Calculated properties

At the r2SCAN molecular dynamics level, the recoil ejection of HfCl from the surface of monoclinic HfO2(-111), initially bare, with O replaced by 2 Cl at 0.8 per nm² (single trajectory, E_recoil = 19.76 eV, HfCl with its bridging ligands kicked collectively along the outward normal, 6 Hf–O + 1 Cl–Hf bonds to the surface, Hf depth 2.45 Å below the top atom, cell area 1.31 nm², 0 K, leaving fragment = kicked atoms + ligands still attached − any lost) shows a normal-component kinetic energy of the leaving fragment at 288.62 fs of 1.93 eV.

At the HSE06-D3(BJ)//r2SCAN+rVV10 with a ωB97M-V cluster correction level, the reaction O-H* + O-SiH2(NEt2)* → (O)2SiH2* + HNEt2 (later ligand exchange; following O-H* + SiH2(NEt2)2 → O-SiH2(NEt2)* + HNEt2; the grafted Si is bonded to one O of the surface) on Si(100)-(2×1):OH,H (1 OH + 1 H per dimer, all OH on one side of the row) (A_cell = 1.18 nm²) (remark: r2SCAN+rVV10 missed its lab check on barriers; may be largely strain) shows an activation energy Ea of 0.82 eV and an Ea,rev (from adsorbed products) of 1.01 eV.

According to DD-r2SCAN, C on O's site next to interstitial Cu in α-quartz SiO2 (P3221) (net spin 1 μB at charge 0 and 0 μB at charge -1, in a metastable form at charge -1) (remark: such barriers missed their lab check, and real ones can be far lower) has a classical electron capture barrier at charge 0 from the configuration coordinate diagram of 1.16 eV and a ΔEb for e⁻ capture (Marcus), initial charge state 0 of 0.98 eV.

At the HSE06 hybrid DFT level, a nitrogen-on-boron antisite defect (N_B) in h-BN (spin magnetic moments of 0 and 1 μB in charge states 0 and -1, respectively) (remark: a lower electronic state was found; the same atoms are lower as another defect; one vibration describes it poorly; such values missed their lab check) shows a Huang–Rhys S of the final charge state 0 after a vertical transition at the geometry of charge state -1 of 34, a 1D effective phonon energy ħΩ, charge 0, 0/-1 CCD of 67 meV, a 1D effective phonon energy ħΩ, charge -1, 0/-1 CCD of 36 meV and an emission FWHM at 0 K for hole capture in charge state -1 of 0.58 eV.

According to harmonic transition-state theory on optB88-vdW//rev-vdW-DF2, the reaction Ru(cyclo[CH2CHCHCHCHCH])(cymene)* → Ru(cymene)* + cyclo[CH2CHCHCHCHCH]* on Ru(0001) (cymene: p-cymene) (remark: the same calculation in rev-vdW-DF2 missed its lab check on barriers; an adsorbate's ring lies on the surface, and has nearly left its metal; the barrier may be far too high, as the path may not begin at the reactant's lowest pose; no saddle, as the path falls straight to the products) has a log₁₀ of the forward rate constant kf (s⁻¹) at 200 °C of 3.6, a log₁₀ of the forward rate constant kf (s⁻¹) at 300 °C of 5.3 and a log₁₀ of the forward rate constant kf (s⁻¹) at 400 °C of 6.5.

At the binary-encounter-Bethe (BEB) theory on G0W0 levels//ωB97X-D3(BJ) level, gaseous GaMe2(SiMe3) (name: dimethyl(trimethylsilyl)gallium) (remark: not checked against measurements) shows a ⟨σ_ion v⟩ for Maxwellian electrons at kT_e = 2 eV of 7.4e-16 m³/s, a ⟨σ_ion v⟩ for Maxwellian electrons at kT_e = 3 eV of 5.6e-15 m³/s, a ⟨σ_ion v⟩ for Maxwellian electrons at kT_e = 5 eV of 3.5e-14 m³/s and a ⟨σ_ion v⟩ for Maxwellian electrons at kT_e = 10 eV of 1.7e-13 m³/s.

According to r2SCAN meta-GGA, V_O near the a-Al2O3/β-Ga2O3(-201) interface (1.4 Å from interface 1 on the amorphous Al2O3 side) (remark: one site in one model; one charge is only metastable; a lower structure may be missing; the same calculation in HSE06 missed its lab check) has a Fermi-level position of the +2/+1 charge-state crossover above the β-Ga2O3 VBM of 3.21 eV.

At the GGA-PBEsol level, Ni at the Σ3 (110) twist grain boundary in bcc Mo (one solute atom per 0.84 nm²) (remark: the same calculation in r2SCAN missed its lab check) shows a lowest segregation energy, referenced to a substitutional site in bulk Mo (negative values favour segregation) of -0.38 eV.